Calculated properties

Compound, Symmetry, Functional, Result
KEu(SO4)2·H2O, P21/c, r²SCAN, 46 component of the elastic stiffness tensor in Voigt notation 3.6 GPa
Y6BiAs2Te3, C2/m, r2SCAN+rVV10, 44 component of the elastic stiffness tensor in Voigt notation 73.1 GPa; 55 component of the elastic stiffness tensor in Voigt notation 36.4 GPa; 66 component of the elastic stiffness tensor in Voigt notation 31.9 GPa; 15 component of the elastic stiffness tensor in Voigt notation 17.1 GPa; 25 component of the elastic stiffness tensor in Voigt notation -9.0 GPa; 35 component of the elastic stiffness tensor in Voigt notation -6.4 GPa
SrLaMnSnO6, P1, r2SCAN+U, 24 component of the elastic stiffness tensor in Voigt notation -1.9 GPa; 25 component of the elastic stiffness tensor in Voigt notation -2.9 GPa; 26 component of the elastic stiffness tensor in Voigt notation -19.2 GPa; 34 component of the elastic stiffness tensor in Voigt notation -6.2 GPa; 35 component of the elastic stiffness tensor in Voigt notation 0.9 GPa; 36 component of the elastic stiffness tensor in Voigt notation 1.3 GPa
K2Ca3Si3O10, C2/c, r²SCAN, 44 component of the elastic stiffness tensor in Voigt notation 44.5 GPa; 55 component of the elastic stiffness tensor in Voigt notation 49.6 GPa; 66 component of the elastic stiffness tensor in Voigt notation 58.0 GPa; 15 component of the elastic stiffness tensor in Voigt notation -6.4 GPa; 25 component of the elastic stiffness tensor in Voigt notation -18.7 GPa; 35 component of the elastic stiffness tensor in Voigt notation -11.0 GPa
TbPtSn, P-62m, r²SCAN, 11 component of the elastic stiffness tensor in Voigt notation 201 GPa; 12 component of the elastic stiffness tensor in Voigt notation 75.7 GPa; 13 component of the elastic stiffness tensor in Voigt notation 89.4 GPa; 33 component of the elastic stiffness tensor in Voigt notation 169 GPa; 44 component of the elastic stiffness tensor in Voigt notation 66.3 GPa
LaAg5F8, I-4m2, r²SCAN, 11 component of the elastic stiffness tensor in Voigt notation 86.2 GPa; 12 component of the elastic stiffness tensor in Voigt notation 60.7 GPa; 13 component of the elastic stiffness tensor in Voigt notation 69.6 GPa; 33 component of the elastic stiffness tensor in Voigt notation 124 GPa; 44 component of the elastic stiffness tensor in Voigt notation 4.6 GPa; 66 component of the elastic stiffness tensor in Voigt notation 9.0 GPa
Ir2AgSn4, R-3m, r²SCAN, 11 component of the elastic stiffness tensor in Voigt notation 143 GPa; 12 component of the elastic stiffness tensor in Voigt notation 84.8 GPa; 13 component of the elastic stiffness tensor in Voigt notation 65.1 GPa; 33 component of the elastic stiffness tensor in Voigt notation 190 GPa; 44 component of the elastic stiffness tensor in Voigt notation 30.4 GPa; 14 component of the elastic stiffness tensor in Voigt notation -5.0 GPa
La3BiAsO, P21/m, r2SCAN+rVV10, 11 component of the elastic stiffness tensor in Voigt notation 85.3 GPa; 12 component of the elastic stiffness tensor in Voigt notation 49.5 GPa; 13 component of the elastic stiffness tensor in Voigt notation 24.9 GPa; 22 component of the elastic stiffness tensor in Voigt notation 113 GPa; 23 component of the elastic stiffness tensor in Voigt notation 21.5 GPa; 33 component of the elastic stiffness tensor in Voigt notation 99.2 GPa
La7SiBi2N2, I4/mmm, r2SCAN+rVV10, 11 component of the elastic stiffness tensor in Voigt notation 126 GPa; 12 component of the elastic stiffness tensor in Voigt notation 31.3 GPa; 13 component of the elastic stiffness tensor in Voigt notation 36.8 GPa; 33 component of the elastic stiffness tensor in Voigt notation 128 GPa; 44 component of the elastic stiffness tensor in Voigt notation 24.8 GPa; 66 component of the elastic stiffness tensor in Voigt notation 35.8 GPa
Cs2Al2O(AsO4)2, P-1, r²SCAN, 24 component of the elastic stiffness tensor in Voigt notation 8.2 GPa; 25 component of the elastic stiffness tensor in Voigt notation -3.6 GPa; 26 component of the elastic stiffness tensor in Voigt notation 15.2 GPa; 34 component of the elastic stiffness tensor in Voigt notation -0.2 GPa; 35 component of the elastic stiffness tensor in Voigt notation 2.2 GPa; 36 component of the elastic stiffness tensor in Voigt notation -3.1 GPa
Ta4Pd3Te16, C2/m, r2SCAN+rVV10, 44 component of the elastic stiffness tensor in Voigt notation 19.3 GPa; 55 component of the elastic stiffness tensor in Voigt notation 25.0 GPa; 66 component of the elastic stiffness tensor in Voigt notation 31.6 GPa; 15 component of the elastic stiffness tensor in Voigt notation -19.6 GPa; 25 component of the elastic stiffness tensor in Voigt notation -9.4 GPa; 35 component of the elastic stiffness tensor in Voigt notation -10.5 GPa
Hf2RhAg3, P4mm, r²SCAN, 11 component of the elastic stiffness tensor in Voigt notation 168 GPa; 12 component of the elastic stiffness tensor in Voigt notation 158 GPa; 13 component of the elastic stiffness tensor in Voigt notation 110 GPa; 33 component of the elastic stiffness tensor in Voigt notation 211 GPa; 44 component of the elastic stiffness tensor in Voigt notation 65.7 GPa; 66 component of the elastic stiffness tensor in Voigt notation 108 GPa
Ni5P6TeO24, R3, r2SCAN+U, 11 component of the elastic stiffness tensor in Voigt notation 194 GPa; 12 component of the elastic stiffness tensor in Voigt notation 79.7 GPa; 13 component of the elastic stiffness tensor in Voigt notation 75.7 GPa; 33 component of the elastic stiffness tensor in Voigt notation 191 GPa; 44 component of the elastic stiffness tensor in Voigt notation 49.3 GPa; 14 component of the elastic stiffness tensor in Voigt notation 1.9 GPa
alpha-thulium pyrosilicate, -, r²SCAN, 45 component of the elastic stiffness tensor in Voigt notation 13.4 GPa; 46 component of the elastic stiffness tensor in Voigt notation 9.2 GPa; 56 component of the elastic stiffness tensor in Voigt notation -6.5 GPa
Sr2Cu3O5, Cmmm, r²SCAN, 44 component of the elastic stiffness tensor in Voigt notation 23.9 GPa; 55 component of the elastic stiffness tensor in Voigt notation 41.9 GPa; 66 component of the elastic stiffness tensor in Voigt notation 109 GPa
ZrZnGa2, P4/mmm, r²SCAN, 11 component of the elastic stiffness tensor in Voigt notation 209 GPa; 12 component of the elastic stiffness tensor in Voigt notation 58.6 GPa; 13 component of the elastic stiffness tensor in Voigt notation 63.1 GPa; 33 component of the elastic stiffness tensor in Voigt notation 224 GPa; 44 component of the elastic stiffness tensor in Voigt notation 69.3 GPa; 66 component of the elastic stiffness tensor in Voigt notation 79.5 GPa